crystal  symmetry  functional  remark  ΔH_mix relative to CaRuO3 (P6322) and MgRuO3 (P6322) [meV atom⁻¹]
Ru2MgCaO6  P312  LDA+SOC  not the ground state; doubtful: it includes the strain energy of another functional's geometry  17.12